Computed values

We ran r2SCAN+rVV10 on Se3 Si2 Te1 (Cm, no. 8) and found that its Si-projected mean phonon frequency is 356 1/cm, its Te-projected mean phonon frequency is 99 1/cm and its Se-projected mean phonon frequency is 138 1/cm.